First-principles data

We ran DFT (LDA) on K2LiBiCl6 (space group P4/mmm) and found that its theoretical density is 3.005 g/cm3, its average nearest-neighbour interatomic distance is 2.690 Å, its cell length a is 5.204 Å, its lattice parameter c is 10.34 Å and its average K-site bond length (17 nearest neighbors) is 3.800 Å.
We ran DFT-PBE on tetragonal Hf3ZrO8 (space group I-42m) and found that its V/N is 11 Å³ per atom.